First-principles data

4H-silicon carbide in P63mc, chlorine at an interstitial site by DD-RSH-CAM (remark: a lower state may be missing; a charge may not be stable; this method missed its lab check) → transition level above valence band (+1/0) 2.92 eV, transition level below conduction band (+1/0) 0.42 eV, transition level above valence band (0/-1) 3.01 eV, transition level below conduction band (0/-1) 0.32 eV
Bi_Mo in free-standing monolayer 2H-MoS2 by r2SCAN+rVV10 (remark: such values missed their lab check) → transition level above valence band (+1/0) 0.05 eV, transition level below conduction band (+1/0) 1.71 eV, transition level relative to the vacuum level (+1/0) -6.11 eV, transition level above valence band (0/-1) 0.92 eV, transition level below conduction band (0/-1) 0.85 eV, transition level relative to the vacuum level (0/-1) -5.24 eV
HfO2 in Pca21, vacancy of O, in its lowest form at each charge by HSE (remark: its two charges lie on unlike sites or axes; not checked against measurements) → transition level above valence band (+2/+1) 3.72 eV, pressure coefficient of the transition level's height above the valence band (+2/+1) -11 meV/GPa, pressure coefficient of the transition level's depth below the conduction band (+2/+1) 20 meV/GPa
diamond cubic silicon, silver-hydrogen pair (Ag_{Si}–H_{i}), net spin moment: 1 μB for charge -1, 0 μB for charge -2 by HISS (remark: this level is far from its measurements; this method missed its lab check) → transition level above valence band (-1/-2) 1.38 eV, transition level below conduction band (-1/-2) 0.04 eV